First-principles data

According to r2SCAN+rVV10, Ba(SH)I (P63mc) has a G of 7 GPa and a Young modulus of 19 GPa.

At the DFT (r2SCAN) level, ordered Sn0.75Ge0.25O2 (P3221) shows a G of 5 GPa and a Young modulus of 15 GPa.

At the DFT (r2SCAN) level, ZnSnSbP (Cc) shows a G of 34 GPa and a Young modulus of 86 GPa.

At the DFT (r2SCAN) level, Ag2ICl2 (Immm) shows a G of 9 GPa and a Young modulus of 23 GPa.

According to DFT (r2SCAN), Nb3Rh7 (Cmmm) has a G of 124 GPa and a Young modulus of 321 GPa.

According to r2SCAN+rVV10, Mg6TiO8 (Fm-3m) has a G of 112 GPa and a Young modulus of 268 GPa.

According to r2SCAN+rVV10, Lu3PtAl3Ge2 (P-62m) has a G of 69 GPa and a Young modulus of 171 GPa.

As measured, Hf (A3, P63/mmc) has a Young's modulus of 137 GPa. As measured, Hf (hcp, P63/mmc) has a shear modulus of 54.2 GPa (293 K). According to DFT (r2SCAN), Hf (P6/mmm) has a G of 69 GPa and a Young modulus of 171 GPa.

At the r2SCAN+rVV10 level, Bi2Sb2Te3Se3 (R3m) shows a G of 20 GPa and a Young modulus of 50 GPa.

At the DFT (r2SCAN) level, CaLa2Cu6 (P6/mmm) shows a G of 16 GPa and a Young modulus of 46 GPa.

According to DFT (r2SCAN), Mn3Fe (Immm) has a G of 76 GPa and a Young modulus of 178 GPa.

At the DFT (r2SCAN) level, TbRh3Be2 (P6/mmm) shows a G of 71 GPa and a Young modulus of 186 GPa.

According to DFT (r2SCAN), CaNi4In6 (P-6m2) has a G of 38 GPa and a Young modulus of 101 GPa.

At the DFT (r2SCAN) level, CdIn10S16 (P-4m2) (no spin) shows a G of 22.5 GPa and a Young modulus of 60 GPa.

At the DFT (r2SCAN) level, Sr2EuCu3O7 (Pmmm) shows a G of 59 GPa and a Young modulus of 156 GPa.

At the r2SCAN+rVV10 level, PdSnSe2 (Pmn21) shows a G of 32 GPa and a Young modulus of 84 GPa.

According to DFT (r2SCAN), AlB (R3m) has a G of 82 GPa and a Young modulus of 206 GPa.

According to DFT (PBEsol), ZnAlSbTe (Pca21) has a G of 26 GPa and a Young modulus of 66 GPa.

According to DFT (r2SCAN), In2Ta3S6 (R32) has a G of 27 GPa and a Young modulus of 63 GPa.

In the lab, Mg2GeO4 (Pnma) shows a shear modulus of 72 GPa (olivine, single crystal, 298 K, isotropic average). According to r2SCAN+U, Mg2GeO4 (Pnma) has a G of 74 GPa and a Young modulus of 186 GPa.

At the DFT (r2SCAN) level, Y2InN (P63/mmc) shows a G of 55 GPa and a Young modulus of 137 GPa.

At the DFT (r2SCAN) level, ordered ScSb0.5P0.5 (P63/mmc) shows a G of 51 GPa and a Young modulus of 128 GPa.

According to DFT (r2SCAN), Sc5Ni2Bi (I4/mcm) has a G of 16 GPa and a Young modulus of 44 GPa.

At the DFT (r2SCAN) level, Zn3Mn9O16 (P-4m2) shows a G of 58 GPa and a Young modulus of 154 GPa.